Simulation summary

r2SCAN meta-GGA gives an In atom (with a share of the trapped electrons; neighbours O at 2.18, 2.27, 2.35 and 2.41 Å; nearest metal Zn at 2.74 Å; 1.62 Å from the defect) at an O vacancy (charge 0; the missing O was bonded to 1 In and 3 Zn; nearest metals In at 1.6 Å, Zn at 1.8 Å, Zn at 2.2 Å, Zn at 2.6 Å and In at 3.2 Å) in non-crystalline InGaZnO<sub>4</sub> (remark: a learned potential made the glass) an increase in s-electron count within the atomic sphere relative to the same atom without the defect of 0.19.